Computed values

Compound	Case	Functional	Remark	Result
bare W(110)	reaction Hf(NMe2)4 → C8H23HfN4* + H* (by C-H scission; Hf(NMe2)4 = tetrakis(dimethylamido)hafnium) at a full inhibitor layer of pinacolborane (bound by HBpin → BC6H12O2* + ½ H2; 2.7 per nm²), less one molecule per cell,, 1.48 nm² cell, gas at 10 Pa	transition-state theory on optB88-vdW//r2SCAN+rVV10	not checked against measurements; other bonds change too; with estimated vibrations	log10 of the back-reaction rate constant in s⁻¹ at 250 °C 0.1
bare Mo(110)	reaction C4H10O3P* → C4H10O2P* + O* at a full inhibitor layer of butylphosphonic acid (bound by BuPO3H2 → PC4H10O3* + ½ H2; 5.9 per nm²), 1.54 nm² cell	transition-state theory on optB88-vdW//r2SCAN+rVV10	r2SCAN+rVV10 missed its lab check on layers' densities and losses; a structure isn't fully relaxed; other bonds change too; the products may lie far above their lowest places; with estimated vibrations	log10 of the back-reaction rate constant in s⁻¹ at 250 °C 0.2
bare Cu(111)	reaction C4H3S* + H2O → thiophene + OH* at a full inhibitor layer of thiophene (bound by thiophene → C4H3S* + ½ H2; 4.7 per nm²), 1.48 nm² cell, gas at 10 Pa	transition-state theory on r2SCAN+rVV10	this method missed its lab check on layers' densities and losses; a higher saddle may lie on the way; the reference surface relaxed to a lower form; the surface rearranged as it relaxed	log10 of the back-reaction rate constant in s⁻¹ at 250 °C -0.3; log10 of the reactive sticking probability at 250 °C -9.2
amorphous HfO$_2$ with 6.7 × 10¹⁴ F atoms/cm²	reaction MoCl5 → MoCl4* + Cl*, 1.19 nm² cell, gas at 10 Pa	transition-state theory on ωB97M-V//r2SCAN+rVV10	r2SCAN+rVV10 missed its lab check on sticking probabilities; a lower path may exist; one patch of a glass that a learned potential made; the slab has a lower form	log10 of the back-reaction rate constant in s⁻¹ at 250 °C 6.3
clean TiN(100)	reaction [C4H9S]* + ZnEt2 → Et* + [C4H9S]ZnEt (ZnEt2 = diethylzinc) at a full inhibitor layer of butanethiol (bound by BuSH → C4H9S* + ½ H2; 5.6 per nm²), 1.78 nm² cell, gas at 10 Pa	transition-state theory on rev-vdW-DF2//r2SCAN+rVV10	not checked against measurements; from a constrained structure, not a true saddle; in the adsorbed product the ligand only bridges to the surface; the products lie above the transition state; the reference layer relaxed to a lower form; the top may be a constrained point on the way into the layer; with estimated vibrations	log10 of the back-reaction rate constant in s⁻¹ at 250 °C 11.2
bare ruthenium(10-10)	reaction MoOCl4 → MoOCl3* + Cl*, 0.92 nm² cell, gas at 10 Pa	transition-state theory on rev-vdW-DF2//r2SCAN+rVV10	this method missed its lab check on sticking probabilities; its electronic state is in doubt; other bonds change too; r2SCAN+rVV10's magnetism here may be an artefact	log10 of the back-reaction rate constant in s⁻¹ at 250 °C 3.1; log10 of the reactive sticking probability at 250 °C 0.0
amorphous MoO3 with 4.1 OH per nm² (a model of molybdenum's native oxide), carrying the product of Ru(dmbd)(CO)3 → Ru(dmbd)(CO)2* + CO	reaction Ru(dmbd)(CO)2* + H2 → RuH(dmbd)(CO)2* + H* (with that H on an atom that held the fragment), 1.46 nm² cell, gas at 10 Pa	transition-state theory on HSE06-D3(BJ)//r2SCAN+rVV10	not checked against measurements; from a constrained structure, not a true saddle; its electronic state is in doubt; one patch of a glass that a learned potential made; the precursor's own reaction is doubtful; the reference surface relaxed to a lower form; with estimated vibrations	log10 of the back-reaction rate constant in s⁻¹ at 250 °C -0.8
amorphous SiO$_2$ with 4.1×10¹⁴ OH/cm²	reaction O-H* + NiCp2 → O-Ni(C5H5)* + CpH (NiCp2 = bis(cyclopentadienyl)nickel), 1.45 nm² cell, gas at 10 Pa	transition-state theory on optB88-vdW//r2SCAN+rVV10	r2SCAN+rVV10 missed its lab check on sticking probabilities; its electronic state is in doubt; one patch of a glass that a learned potential made; the reference surface relaxed to a lower form; the slab has a lower form	log10 of the back-reaction rate constant in s⁻¹ at 250 °C 7.3
amorphous Al2O3 with 7.2 OH per nm²	reaction C8H11O3Si* + H2 → C8H12O3Si + H* at a full inhibitor layer of trimethoxy(phenyl)silane (bound by SiPh(OMe)3 + H* → SiC8H11O2* + CH4O; 1.8 per nm²), 1.11 nm² cell, gas at 10 Pa	transition-state theory on ωB97M-V//r2SCAN+rVV10	r2SCAN+rVV10 missed its lab check on layers' densities and losses; crowded by its periodic images; one patch of a glass that a learned potential made; other bonds change too; the slab has a lower form; with estimated vibrations	log10 of the back-reaction rate constant in s⁻¹ at 250 °C 8.5
model native oxide of W: a-WO$_3$, 4.1 OH nm⁻²	reaction C5H13O3Si* + H2 → C5H14O3Si + H* at a full inhibitor layer of trimethoxy(propyl)silane (bound by Si(nPr)(OMe)3 + H* → SiC5H13O2* + CH4O; 2.0 per nm²), 1.46 nm² cell, gas at 10 Pa	transition-state theory on optB88-vdW//r2SCAN+rVV10	r2SCAN+rVV10 missed its lab check on layers' densities and losses; one patch of a glass that a learned potential made; the reference surface relaxed to a lower form	log10 of the back-reaction rate constant in s⁻¹ at 250 °C 8.9; log10 of the desorption rate constant of the gaseous product in s⁻¹ at 250 °C 11.6; log10 of the reactive sticking probability at 250 °C -22.8
wurtzite-type CoO(0001) surface with a bridging OH coverage of 5.7 nm⁻² (model of the native oxide of Co)	reaction O-H* + MoO2Cl2 → O-MoO2Cl* + HCl at a full inhibitor layer of butylphosphonic acid (bound by BuPO3H2 → PC4H10O3* + H*; 2.8 per nm²), 1.40 nm² cell, gas at 10 Pa	transition-state theory on r2SCAN+rVV10	not checked against measurements; an unconfirmed saddle; its electronic state is in doubt; other bonds change too; with estimated vibrations	log10 of the back-reaction rate constant in s⁻¹ at 400 °C 10.5
clean TiSi$_2$(001) with the C54 structure	reaction MoCl5 → MoCl4* + Cl* at a full inhibitor layer of ethanol (bound by EtOH → C2H5O* + H*; 5.1 per nm²), 1.57 nm² cell, gas at 10 Pa	transition-state theory on r2SCAN+rVV10	not checked against measurements; from a constrained structure, not a true saddle; the inhibitors move aside, over an unknown barrier; the slab has a lower form; the top may be a constrained point on the way into the layer; with estimated vibrations	log10 of the back-reaction rate constant in s⁻¹ at 400 °C 3.2